Task: estimate the DFT (LDA) result for the (11-20) surface plane of NaFeO₂ (R-3m) (5.7-Å-thick slab).
Answer: magnetic moment 0.53 μB/atom

Task: estimate the DFT (LDA) result for the (110) surface of L10 NiFe (P4/mmm) (5.2 Å film).
Answer: magnetic moment 1.71 μB/atom

Task: estimate the DFT-r2SCAN result for the (0 1 0) surface plane of TiVO₄ (Pc) (4.6-Å-thick slab).
Answer: magnetic moment 0.17 μB/atom

Q: What does DFT-PBE give for the (1 1 1) surface plane of L12 PtNi₃ (Pm-3m) (10.6-Å-thick slab)?
A: The magnetic moment is 0.65 μB/atom.

Q: What does DFT-PBEsol give for the (010) surface of Fe3Co2 (Fmmm) (4.0 Å film) (remark: doubtful)?
A: The magnetic moment is 2.38 μB/atom.

Q: What does MS2 give for the (010) surface of Li2MnO2F (Cc) (8.7 Å film)?
A: The magnetic moment is 0.67 μB/atom.

Task: estimate the RPBE result for the (1 0 0) surface plane of FeCoNi (Imm2) (4.9-Å-thick slab).
Answer: magnetic moment 1.80 μB/atom

Q: What does DFT-PBE give for a (100) film of VO2 (about 9 Å thick, with Se for the outermost O)?
A: The magnetic moment is 0.35 μB/atom.